Simulation summary

compound & space group & case & theory & avg. surface energy γ_s [J/m²] & directionally averaged mean tensile surface stress f [N/m] \\
\hline
Y4PdPt3 & Pm & (100) surface, ending in Y over Pt and, on the other side, ending in YPt over YPt, Y and Pd & r²SCAN & 1.26 & 1.6 \\